DFT results

Crystal & Space group & Case & Functional & d_min(Mo-Cu) [Å] & Mo off-site displacement [Å] \\
\hline
cubic Cu & No. 225 & Al-Mo pair (Al on Cu's site and Mo on Cu's site), 108-site supercell, 4.42 Å apart, on lattice sites 4.37 Å apart, sharing 2 host neighbours & r2SCAN & 2.57 & 0.01 \\